## wurtzite AlN (P63mc), Li on Al's site next to S on N's site, charge 0, spin 1/2, about Cs symmetry, nucleus: S with 1 Li at 2.17 Å and 3 Al at 2.19 to 2.26 Å, part of the defect, 3.12 Å from the atom with the most spin
PBEsol on HSE06 geometries results
quadrupole coupling eQVzz/h of ³³S: 7.06 MHz
net spin on the atom (in its Voronoi cell): 0.042 electrons

## 4H-SiC (P63mc), B on C's site next to S on C's site, 4H polytype, charge 0, spin 1/2, on the hexagonal site of C and the quasi-cubic site of C, about C1 symmetry, nucleus: S with 4 Si at 2.16 to 2.28 Å, part of the defect, 2.28 Å from the atom with the most spin
HSE06 hybrid DFT results
remark: probably depends on the cell's size
quadrupole coupling eQVzz/h of ³³S: 4.42 MHz
field-gradient asymmetry η: 0.45
net spin on the atom (in its Voronoi cell): 0.025 electrons
net s spin on the atom (in its PAW sphere): 0.009 electrons
net p spin on the atom (in its PAW sphere): 0.007 electrons
net d spin on the atom (in its PAW sphere): 0.002 electrons

## monoclinic hafnium(IV) oxide (#14), S_O-N_O, charge 0, spin 1/2, on the O site with 4 Hf at a mean 2.20 Å and the O site with 3 Hf at a mean 2.08 Å, about C1 symmetry, nucleus: S with 5 Hf at 2.43 to 3.07 Å, 1 N at 2.49 Å and 3 O at 2.62 to 2.72 Å, part of the defect, 2.49 Å from the atom with the most spin
HSE06 hybrid DFT results
remark: this charge is never the stable one
quadrupole coupling eQVzz/h of ³³S: -18.9 MHz
field-gradient asymmetry η: 0.44
net spin on the atom (in its Voronoi cell): 0.380 electrons
net s spin on the atom (in its PAW sphere): 0.018 electrons
net p spin on the atom (in its PAW sphere): 0.252 electrons
net d spin on the atom (in its PAW sphere): 0.003 electrons